Computed values

crystal; symmetry; system; theory; result
VNi; -; (110) thin film, thickness ≈ 9 Å, indexed as {100} in the underlying cubic cell; HSE06; work function 4.3 eV
BeSnSb2; I-42d; -; GW (G0W0 from r²SCAN); calculated band gap 0.6 eV